Relaxed structures from a DFT study of Ti on Si's site near the interface of pseudomorphic Si0.75Ge0.25 on Si(001)

They can include metastable forms and reference structures, such as a clean host or a free molecule. Learned potentials proposed many of the starting structures, and made any amorphous part.

A periodic cell (Ge30Si209Ti, charge +1, net moment 1 μB), relaxed in r2SCAN:
240
Lattice="12.174 0 0 0 12.174 0 0 0 32.9198" pbc="T T T"
Si 7.914 0.601 0.692
Si 11.562 1.855 0.697
Si 3.037 3.033 0.715
Si 6.679 4.287 0.694
Ge 10.343 5.476 0.719
Si 1.829 6.686 0.713
Si 5.469 7.927 0.711
Ge 9.121 9.136 0.718
Ge 0.627 10.311 0.696
Si 4.268 11.566 0.719
Ge 0.012 0.027 2.092
Si 3.659 1.216 2.084
Ge 7.309 2.445 2.087
Si 10.968 3.634 2.109
Si 2.407 4.852 2.066
Si 6.105 6.109 2.06
Si 9.75 7.311 2.123
Si 1.23 8.482 2.111
Si 4.857 9.74 2.091
Si 8.473 10.98 2.091
Ge 4.249 5.498 3.442
Si 7.91 6.711 3.441
Si 1.863 0.611 3.471
Si 5.469 1.799 3.465
Si 9.162 3.031 3.48
Si 0.602 4.276 3.463
Si 11.58 7.896 3.479
Si 3.04 9.137 3.469
Si 6.671 10.354 3.464
Ge 10.306 11.569 3.499
Si 6.088 0.004 4.842
Si 3.612 7.32 4.844
Si 7.295 8.518 4.794
Si 10.973 9.712 4.832
Si 2.465 10.975 4.827
Si 9.721 1.245 4.895
Ge 1.21 2.436 4.871
Ge 4.869 3.628 4.879
Ge 8.532 4.88 4.855
Si 0.004 6.079 4.859
Si 7.888 0.641 6.224
Si 1.822 6.684 6.226
Ge 5.48 7.886 6.206
Ge 9.135 9.082 6.205
Ge 0.619 10.368 6.224
Si 4.261 11.616 6.203
Si 11.535 1.827 6.271
Si 3.03 3.051 6.284
Si 6.707 4.254 6.264
Si 10.382 5.467 6.252
Si 0 0.029 7.643
Si 3.656 1.226 7.62
Si 7.304 2.44 7.621
Si 10.958 3.652 7.638
Si 2.429 4.879 7.624
Si 6.081 6.055 7.625
Si 9.722 7.251 7.619
Si 1.209 8.5 7.584
Ge 4.883 9.786 7.6
Ge 8.539 10.978 7.614
Si 1.834 0.631 8.99
Si 5.476 1.855 8.979
Si 9.126 3.032 8.996
Si 0.612 4.268 9.001
Si 4.262 5.447 8.987
Si 7.904 6.651 8.975
Ge 11.555 7.917 9.001
Ge 3.007 9.145 8.998
Si 6.712 10.356 9
Si 10.376 11.577 9.023
Ge 6.117 0.027 10.373
Si 9.733 1.215 10.368
Si 1.252 2.454 10.358
Si 4.868 3.648 10.379
Si 8.486 4.845 10.353
Si 0.025 6.078 10.382
Ge 3.659 7.271 10.404
Ge 7.316 8.505 10.375
Si 10.953 9.762 10.408
Si 2.379 10.987 10.372
Ge 11.591 1.8 11.747
Ge 10.32 5.51 11.731
Si 7.95 0.629 11.782
Si 3.045 3.057 11.753
Si 6.687 4.258 11.751
Si 1.809 6.677 11.787
Si 5.499 7.876 11.788
Si 9.138 9.161 11.776
Si 0.608 10.343 11.765
Ge 4.223 11.578 11.759
Si 3.612 1.243 13.14
Si 7.325 2.455 13.122
Si 2.447 4.867 13.143
Si 9.699 7.336 13.138
Si 1.239 8.526 13.121
Si 8.527 10.973 13.148
Ge 10.956 3.664 13.176
Si 6.095 6.066 13.152
Ge 4.88 9.712 13.179
Si 0.009 12.133 13.161
Si 1.832 0.567 14.509
Ge 5.479 1.824 14.515
Si 9.095 3.073 14.535
Si 0.647 4.272 14.518
Si 4.259 5.486 14.516
Si 7.905 6.705 14.522
Ge 11.555 7.947 14.504
Si 3.019 9.103 14.546
Si 6.731 10.357 14.545
Si 10.352 11.553 14.513
Ge 9.72 1.22 15.905
Ge 1.209 2.413 15.898
Si 4.89 3.691 15.898
Si 8.516 4.893 15.901
Ge 0.037 6.086 15.939
Si 3.649 7.29 15.91
Si 7.315 8.524 15.9
Si 10.947 9.765 15.925
Si 2.431 10.933 15.903
Si 6.086 12.15 15.918
Si 3.094 3 17.241
Si 0.593 10.391 17.243
Si 7.881 0.595 17.295
Si 11.556 1.823 17.314
Si 6.702 4.276 17.273
Si 10.329 5.481 17.281
Si 1.831 6.831 17.326
Si 5.477 7.928 17.252
Si 9.129 9.13 17.277
Si 4.253 11.545 17.264
Si 3.664 1.198 18.644
Si 7.3 2.442 18.634
Si 10.939 3.663 18.644
Si 2.462 4.81 18.6
Si 6.088 6.108 18.625
Si 9.755 7.309 18.646
Si 4.848 9.725 18.643
Si 8.511 10.947 18.644
Si 12.172 12.158 18.652
Ti 1.744 6.954 19.813
Si 11.628 7.973 19.913
Si 2.951 9.142 19.914
Si 1.828 0.604 19.997
Si 5.483 1.827 20
Si 9.125 3.033 20.007
Si 0.601 4.244 20.01
Si 4.284 5.472 20.014
Si 7.915 6.707 19.994
Si 6.678 10.351 19.996
Si 10.34 11.553 20.003
Si 8.502 4.868 21.346
Si 10.964 9.719 21.35
Si 6.086 0.001 21.366
Si 9.734 1.207 21.365
Si 1.225 2.424 21.375
Si 4.864 3.641 21.378
Si 12.103 6.074 21.414
Si 3.718 7.337 21.414
Si 7.313 8.534 21.352
Si 2.438 10.94 21.352
Si 7.911 0.605 22.728
Si 11.558 1.822 22.723
Si 3.043 3.035 22.736
Si 6.694 4.26 22.732
Si 1.825 6.695 22.75
Si 9.134 9.138 22.721
Si 0.604 10.355 22.712
Si 4.255 11.569 22.716
Si 10.282 5.461 22.768
Si 5.535 7.941 22.773
Si 3.65 1.209 24.094
Si 7.302 2.43 24.089
Si 10.957 3.637 24.099
Si 2.437 4.857 24.094
Si 6.089 6.076 24.102
Si 9.732 7.324 24.098
Si 1.211 8.539 24.087
Si 4.861 9.762 24.1
Si 8.522 10.957 24.09
Si 0 12.172 24.087
Si 1.821 0.61 25.451
Si 5.475 1.824 25.45
Si 9.122 3.039 25.456
Si 0.604 4.266 25.455
Si 4.257 5.482 25.456
Si 7.914 6.695 25.462
Si 11.566 7.914 25.455
Si 3.04 9.133 25.453
Si 6.699 10.351 25.455
Si 10.348 11.568 25.451
Si 6.083 0.002 26.815
Si 9.738 1.216 26.818
Si 1.217 2.437 26.813
Si 4.867 3.649 26.811
Si 8.52 4.864 26.818
Si 12.171 6.09 26.818
Si 3.648 7.308 26.813
Si 7.303 8.524 26.816
Si 10.956 9.743 26.813
Si 2.431 10.961 26.813
Si 7.908 0.609 28.175
Si 11.565 1.832 28.176
Si 3.043 3.046 28.174
Si 6.689 4.258 28.175
Si 10.344 5.476 28.177
Si 1.825 6.7 28.175
Si 5.476 7.911 28.171
Si 9.131 9.133 28.175
Si 0.609 10.35 28.174
Si 4.257 11.567 28.175
Si 0.004 0.004 29.532
Si 3.65 1.221 29.537
Si 7.297 2.432 29.538
Si 10.955 3.654 29.544
Si 2.435 4.874 29.534
Si 6.077 6.085 29.534
Si 9.732 7.303 29.532
Si 1.219 8.526 29.535
Si 4.87 9.737 29.529
Si 8.52 10.96 29.537
Si 1.827 0.611 30.898
Si 5.472 1.827 30.906
Si 9.123 3.041 30.898
Si 0.615 4.266 30.897
Si 4.255 5.481 30.904
Si 7.901 6.697 30.889
Si 11.562 7.909 30.884
Si 3.052 9.127 30.895
Si 6.69 10.35 30.893
Si 10.35 11.575 30.89
Si 8.495 4.868 32.244
Si 7.275 8.517 32.248
Si 10.952 9.737 32.227
Si 2.471 10.962 32.246
Si 9.741 1.219 32.264
Si 1.219 2.438 32.26
Si 4.856 3.654 32.268
Si 0.017 6.098 32.252
Si 3.649 7.305 32.271
Si 6.085 12.172 32.263

A periodic cell (Ge30Si209Ti, charge +2), relaxed in r2SCAN:
240
Lattice="12.174 0 0 0 12.174 0 0 0 32.9198" pbc="T T T"
Si 7.913 0.599 0.693
Si 11.562 1.854 0.697
Si 3.036 3.032 0.715
Si 6.679 4.286 0.694
Ge 10.343 5.475 0.72
Si 1.829 6.684 0.714
Si 5.469 7.926 0.711
Ge 9.121 9.135 0.718
Ge 0.627 10.309 0.696
Si 4.268 11.565 0.719
Ge 0.012 0.025 2.091
Si 3.659 1.214 2.084
Ge 7.309 2.443 2.086
Si 10.968 3.632 2.109
Si 2.407 4.849 2.065
Si 6.105 6.107 2.059
Si 9.75 7.309 2.122
Si 1.23 8.48 2.111
Si 4.857 9.737 2.091
Si 8.473 10.977 2.091
Ge 4.25 5.492 3.44
Si 7.912 6.706 3.439
Si 1.864 0.606 3.469
Si 5.47 1.794 3.463
Si 9.163 3.026 3.478
Si 0.604 4.271 3.462
Si 11.581 7.891 3.478
Si 3.041 9.131 3.468
Si 6.671 10.348 3.464
Ge 10.307 11.564 3.498
Si 3.613 7.313 4.843
Si 7.296 8.51 4.793
Si 10.975 9.706 4.829
Si 2.467 10.969 4.826
Si 6.09 12.172 4.84
Si 9.723 1.239 4.893
Ge 1.213 2.43 4.869
Ge 4.871 3.622 4.877
Ge 8.534 4.873 4.854
Si 0.006 6.072 4.857
Si 7.89 0.633 6.221
Si 10.384 5.457 6.25
Si 1.824 6.674 6.225
Ge 5.481 7.874 6.206
Ge 9.137 9.073 6.201
Ge 0.621 10.359 6.222
Si 4.263 11.607 6.2
Si 11.539 1.818 6.267
Si 3.034 3.041 6.282
Si 6.709 4.246 6.261
Si 0.003 0.019 7.639
Si 3.661 1.215 7.619
Si 7.308 2.431 7.619
Si 10.962 3.641 7.636
Si 2.432 4.867 7.623
Si 6.082 6.042 7.626
Si 9.725 7.241 7.615
Si 1.212 8.491 7.581
Ge 4.886 9.777 7.596
Ge 8.542 10.968 7.609
Si 1.837 0.618 8.985
Si 5.482 1.844 8.978
Si 9.131 3.02 8.992
Si 0.616 4.255 8.998
Si 4.263 5.431 8.988
Si 7.908 6.64 8.97
Ge 11.557 7.905 8.996
Ge 3.011 9.134 8.993
Si 6.715 10.346 8.995
Si 10.379 11.564 9.016
Si 8.491 4.831 10.347
Ge 6.128 0.014 10.374
Si 9.736 1.198 10.364
Si 1.257 2.439 10.356
Si 4.871 3.628 10.383
Si 0.03 6.065 10.378
Ge 3.664 7.259 10.4
Ge 7.319 8.494 10.369
Si 10.956 9.751 10.403
Si 2.385 10.975 10.367
Ge 11.593 1.786 11.739
Si 6.695 4.244 11.745
Ge 10.323 5.496 11.724
Si 7.961 0.616 11.787
Si 3.044 3.037 11.758
Si 1.814 6.662 11.78
Si 5.505 7.862 11.781
Si 9.142 9.148 11.769
Si 0.612 10.33 11.757
Ge 4.228 11.568 11.752
Si 3.619 1.219 13.149
Si 7.329 2.442 13.121
Si 2.453 4.853 13.139
Si 6.106 6.052 13.143
Si 9.697 7.321 13.13
Si 1.244 8.513 13.113
Ge 10.956 3.645 13.168
Ge 4.892 9.702 13.167
Si 8.537 10.95 13.156
Si 0.016 12.115 13.159
Si 1.821 0.558 14.519
Ge 5.482 1.819 14.516
Si 9.097 3.065 14.532
Si 0.647 4.252 14.503
Si 4.272 5.471 14.502
Si 7.908 6.695 14.519
Ge 11.559 7.926 14.487
Si 3.03 9.088 14.528
Si 6.733 10.35 14.544
Si 10.366 11.55 14.52
Ge 9.721 1.209 15.909
Ge 1.219 2.407 15.906
Si 4.892 3.686 15.898
Si 8.515 4.882 15.9
Ge 0.022 6.058 15.921
Si 3.673 7.28 15.888
Si 7.313 8.515 15.894
Si 10.943 9.72 15.935
Si 2.46 10.904 15.915
Si 6.094 12.148 15.914
Si 3.094 3.019 17.247
Si 0.577 10.439 17.21
Si 7.881 0.594 17.3
Si 11.56 1.812 17.304
Si 6.7 4.274 17.275
Si 10.328 5.462 17.28
Si 1.838 6.806 17.26
Si 5.48 7.926 17.254
Si 9.114 9.121 17.285
Si 4.268 11.56 17.273
Si 3.667 1.214 18.646
Si 7.3 2.443 18.637
Si 2.452 4.834 18.604
Si 6.082 6.107 18.624
Si 9.729 7.29 18.643
Si 4.875 9.737 18.639
Si 8.515 10.949 18.648
Si 10.94 3.646 18.652
Si 0.006 12.149 18.689
Ti 1.705 7.079 19.733
Si 11.556 7.992 19.936
Si 2.992 9.205 19.935
Si 1.839 0.627 20.01
Si 5.482 1.84 20.006
Si 9.119 3.039 20.013
Si 0.598 4.266 20.004
Si 4.27 5.492 20.007
Si 7.896 6.707 20.003
Si 6.687 10.363 20.007
Si 10.328 11.561 20.019
Si 6.085 0.014 21.372
Si 9.73 1.22 21.376
Si 1.223 2.447 21.38
Si 4.859 3.658 21.377
Si 8.499 4.875 21.352
Si 12.111 6.093 21.401
Si 3.699 7.35 21.401
Si 7.308 8.54 21.359
Si 10.946 9.74 21.38
Si 2.44 10.973 21.38
Si 7.907 0.617 22.737
Si 11.557 1.837 22.727
Si 3.042 3.05 22.74
Si 6.688 4.272 22.734
Si 1.819 6.716 22.741
Si 9.117 9.148 22.741
Si 0.602 10.367 22.724
Si 4.262 11.589 22.735
Si 10.284 5.48 22.762
Si 5.521 7.953 22.768
Si 12.171 0.014 24.093
Si 3.65 1.228 24.105
Si 7.296 2.443 24.093
Si 10.956 3.655 24.098
Si 2.433 4.873 24.091
Si 6.081 6.09 24.101
Si 9.729 7.331 24.104
Si 1.208 8.549 24.094
Si 4.859 9.771 24.107
Si 8.514 10.971 24.103
Si 1.819 0.621 25.457
Si 5.474 1.838 25.459
Si 9.119 3.054 25.456
Si 0.601 4.279 25.456
Si 4.253 5.494 25.457
Si 7.907 6.705 25.464
Si 11.562 7.923 25.46
Si 3.037 9.142 25.459
Si 6.694 10.36 25.465
Si 10.345 11.579 25.456
Si 6.079 0.012 26.822
Si 9.736 1.228 26.819
Si 1.214 2.449 26.815
Si 4.862 3.662 26.815
Si 8.514 4.874 26.82
Si 12.168 6.099 26.822
Si 3.646 7.317 26.817
Si 7.3 8.532 26.821
Si 10.954 9.753 26.817
Si 2.428 10.97 26.817
Si 7.907 0.617 28.177
Si 11.563 1.841 28.178
Si 3.04 3.054 28.177
Si 6.686 4.266 28.179
Si 10.341 5.483 28.179
Si 1.823 6.706 28.178
Si 5.474 7.917 28.175
Si 9.129 9.14 28.178
Si 0.607 10.357 28.177
Si 4.254 11.574 28.18
Si 0.001 0.01 29.534
Si 3.647 1.228 29.54
Si 7.294 2.438 29.54
Si 10.952 3.66 29.546
Si 2.433 4.88 29.537
Si 6.075 6.091 29.538
Si 9.731 7.309 29.534
Si 1.217 8.532 29.538
Si 4.869 9.743 29.532
Si 8.519 10.967 29.538
Si 1.824 0.614 30.9
Si 5.471 1.83 30.907
Si 9.121 3.044 30.899
Si 0.612 4.269 30.899
Si 4.253 5.483 30.906
Si 7.901 6.701 30.891
Si 11.561 7.912 30.886
Si 3.051 9.129 30.896
Si 6.69 10.353 30.894
Si 10.35 11.578 30.892
Si 8.494 4.87 32.245
Si 7.274 8.519 32.248
Si 10.952 9.74 32.227
Si 2.47 10.964 32.246
Si 6.084 0 32.264
Si 9.739 1.221 32.265
Si 1.217 2.44 32.261
Si 4.855 3.656 32.27
Si 0.016 6.1 32.253
Si 3.648 7.307 32.273

A periodic cell (Ge30Si209Ti, charge +2), relaxed in r2SCAN:
240
Lattice="12.174 0 0 0 12.174 0 0 0 32.9198" pbc="T T T"
Si 7.912 0.603 0.689
Si 11.561 1.858 0.694
Si 3.037 3.037 0.713
Si 6.678 4.29 0.692
Ge 10.342 5.478 0.714
Si 1.827 6.688 0.709
Si 5.466 7.929 0.708
Ge 9.119 9.138 0.714
Ge 0.626 10.313 0.691
Si 4.266 11.569 0.716
Ge 0.005 0.033 2.088
Si 3.652 1.222 2.082
Ge 7.303 2.451 2.085
Si 10.962 3.642 2.107
Si 2.4 4.859 2.063
Si 6.098 6.116 2.058
Si 9.744 7.316 2.119
Si 1.223 8.487 2.107
Si 4.85 9.744 2.087
Si 8.465 10.985 2.088
Ge 4.248 5.498 3.439
Si 7.911 6.712 3.437
Si 1.861 0.61 3.465
Si 5.467 1.799 3.459
Si 9.161 3.031 3.474
Si 0.602 4.278 3.459
Si 11.58 7.896 3.473
Si 3.037 9.137 3.463
Si 6.668 10.355 3.458
Ge 10.305 11.569 3.492
Si 6.081 0.008 4.839
Si 3.605 7.325 4.841
Si 7.289 8.524 4.791
Si 10.966 9.715 4.827
Si 2.458 10.977 4.823
Si 9.714 1.248 4.891
Ge 1.202 2.439 4.865
Ge 4.862 3.632 4.876
Ge 8.526 4.884 4.853
Si -0.001 6.084 4.857
Si 7.886 0.639 6.218
Si 10.382 5.464 6.247
Si 1.823 6.683 6.224
Ge 5.48 7.883 6.199
Ge 9.136 9.079 6.199
Ge 0.618 10.365 6.219
Si 4.258 11.613 6.197
Si 11.534 1.824 6.263
Si 3.027 3.048 6.277
Si 6.706 4.252 6.257
Si 12.167 0.029 7.638
Si 3.648 1.227 7.614
Si 7.299 2.442 7.617
Si 10.955 3.652 7.633
Si 2.423 4.88 7.622
Si 6.075 6.059 7.621
Si 9.717 7.253 7.616
Si 1.203 8.504 7.583
Ge 4.874 9.788 7.596
Ge 8.532 10.979 7.61
Si 1.832 0.624 8.983
Si 5.472 1.853 8.969
Si 9.129 3.026 8.987
Si 0.612 4.261 8.995
Si 4.262 5.444 8.979
Si 7.905 6.645 8.969
Ge 11.556 7.91 8.999
Ge 3.009 9.14 8.998
Si 6.711 10.349 8.993
Si 10.376 11.568 9.016
Si 8.489 4.842 10.346
Ge 6.105 0.028 10.363
Si 9.724 1.209 10.359
Si 1.247 2.451 10.353
Si 4.867 3.649 10.372
Si 0.023 6.074 10.382
Ge 3.656 7.269 10.406
Ge 7.311 8.504 10.372
Si 10.947 9.76 10.407
Si 2.373 10.987 10.372
Ge 11.589 1.784 11.732
Si 3.048 3.056 11.742
Si 6.696 4.247 11.737
Ge 10.322 5.501 11.729
Si 7.942 0.623 11.77
Si 1.81 6.667 11.786
Si 5.502 7.867 11.786
Si 9.137 9.152 11.773
Si 0.608 10.336 11.762
Ge 4.224 11.572 11.755
Si 3.615 1.251 13.13
Si 7.317 2.449 13.119
Si 2.447 4.862 13.143
Si 6.109 6.055 13.14
Si 9.698 7.333 13.137
Si 1.236 8.522 13.12
Si 8.51 10.972 13.135
Ge 10.946 3.647 13.162
Ge 4.875 9.709 13.177
Si 0.005 12.132 13.157
Si 1.84 0.581 14.494
Ge 5.48 1.821 14.518
Si 9.093 3.062 14.532
Si 0.643 4.236 14.502
Si 4.286 5.46 14.5
Si 7.91 6.695 14.522
Ge 11.556 7.942 14.502
Si 3.02 9.097 14.543
Si 6.73 10.349 14.545
Si 10.334 11.556 14.492
Ge 9.716 1.216 15.907
Ge 1.226 2.412 15.916
Si 4.87 3.672 15.915
Si 8.508 4.883 15.903
Ge 12.172 6.052 15.902
Si 3.684 7.277 15.872
Si 7.314 8.519 15.901
Si 10.919 9.78 15.894
Si 2.446 10.957 15.872
Si 6.083 12.147 15.918
Si 1.911 6.582 17.223
Si 0.569 10.47 17.184
Si 7.883 0.592 17.301
Si 11.551 1.847 17.314
Si 3.087 3.017 17.297
Si 6.697 4.264 17.274
Si 10.319 5.47 17.291
Si 5.488 7.904 17.26
Si 9.129 9.134 17.276
Si 4.26 11.539 17.269
Si 3.668 1.189 18.645
Si 7.294 2.437 18.643
Si 6.07 6.082 18.639
Si 9.704 7.301 18.641
Ti 1.215 8.529 18.638
Si 4.895 9.731 18.634
Si 12.167 0.029 18.657
Si 10.934 3.666 18.66
Si 2.447 4.823 18.662
Si 8.525 10.953 18.651
Si 1.837 0.609 20.01
Si 5.483 1.819 20.015
Si 9.12 3.037 20.016
Si 0.603 4.257 20.012
Si 4.263 5.469 20.016
Si 7.889 6.688 20.005
Si 6.71 10.344 20.01
Si 10.351 11.562 20.012
Si 11.458 7.873 20.091
Si 3.151 9.163 20.095
Si 9.733 1.212 21.373
Si 1.214 2.433 21.371
Si 4.869 3.647 21.376
Si 8.513 4.869 21.371
Si 12.163 6.063 21.399
Si 3.668 7.288 21.399
Si 7.299 8.518 21.375
Si 10.933 9.749 21.398
Si 2.444 10.981 21.399
Si 6.088 12.17 21.374
Si 7.913 0.604 22.739
Si 11.565 1.822 22.734
Si 3.042 3.048 22.735
Si 6.697 4.258 22.739
Si 1.824 6.697 22.74
Si 0.609 10.348 22.738
Si 10.338 5.458 22.751
Si 5.492 7.902 22.755
Si 9.114 9.137 22.754
Si 4.27 11.585 22.754
Si 12.169 0.001 24.098
Si 3.651 1.234 24.107
Si 7.302 2.433 24.097
Si 10.947 3.639 24.107
Si 2.43 4.873 24.098
Si 6.093 6.08 24.11
Si 9.735 7.302 24.096
Si 1.212 8.525 24.098
Si 4.865 9.742 24.097
Si 8.507 10.962 24.112
Si 1.824 0.615 25.457
Si 5.48 1.835 25.464
Si 9.127 3.035 25.466
Si 0.606 4.262 25.458
Si 4.26 5.48 25.459
Si 7.92 6.692 25.465
Si 11.563 7.914 25.457
Si 3.041 9.136 25.455
Si 6.686 10.351 25.466
Si 10.346 11.567 25.461
Si 6.075 0.006 26.822
Si 9.732 1.216 26.827
Si 1.212 2.441 26.819
Si 4.866 3.659 26.821
Si 8.519 4.866 26.823
Si 12.167 6.09 26.817
Si 3.646 7.31 26.812
Si 7.301 8.523 26.818
Si 10.951 9.742 26.817
Si 2.429 10.964 26.815
Si 7.905 0.609 28.181
Si 11.565 1.833 28.181
Si 3.043 3.049 28.177
Si 6.693 4.263 28.182
Si 10.347 5.477 28.18
Si 1.825 6.702 28.173
Si 5.476 7.914 28.172
Si 9.128 9.135 28.178
Si 0.608 10.353 28.174
Si 4.253 11.572 28.18
Si 12.173 0.007 29.535
Si 3.644 1.228 29.541
Si 7.293 2.437 29.541
Si 10.951 3.658 29.546
Si 2.431 4.879 29.533
Si 6.073 6.091 29.535
Si 9.728 7.307 29.532
Si 1.215 8.531 29.533
Si 4.865 9.742 29.528
Si 8.514 10.963 29.54
Si 1.825 0.614 30.899
Si 5.471 1.832 30.907
Si 9.123 3.044 30.898
Si 0.615 4.269 30.896
Si 4.254 5.484 30.902
Si 7.901 6.702 30.889
Si 11.562 7.913 30.882
Si 3.05 9.129 30.892
Si 6.688 10.353 30.894
Si 10.348 11.577 30.89
Si 8.488 4.874 32.242
Si 0.012 6.104 32.248
Si 7.268 8.522 32.247
Si 10.946 9.743 32.225
Si 2.466 10.967 32.244
Si 6.079 0.004 32.262
Si 9.736 1.225 32.263
Si 1.214 2.445 32.26
Si 4.85 3.661 32.267
Si 3.643 7.31 32.268
